First-principles data

the reactant complex of the gas-phase protolysis Hf(N(CH3)2)4 + CH3OH → Hf(N(CH3)2)3(CH3O) + HN(CH3)2 (singlet) was studied in ωB97X-D3(BJ), where its d(Hf–N) for the bond broken by the reaction equals 2.08 Å, its bond order (Mayer) of the Hf–N bond broken on going from reactants to products equals 0.96, its d(H–O) for the bond broken by the reaction equals 0.97 Å, its bond order (Mayer) of the H–O bond broken on going from reactants to products equals 0.93, its Hf-O internuclear distance for the bond formed in going from reactants to products equals 2.44 Å and its Mayer bond order (MBO) of the Hf–O bond created during the reaction equals 0.25.
Ru(10-10) slab, initially bare, with Cl surface coverage of 6.5 atoms per square nanometre (0.92 nm² cell) was studied in r2SCAN+rVV10 (remark: r2SCAN+rVV10's magnetism here may be an artefact), where its average Bader charge on added Cl atoms coordinated to 3 Ru equals -0.45 e and its mean length of the Cl-Ru bonds formed by added Cl with Ru coordination number 3 equals 2.466 Å.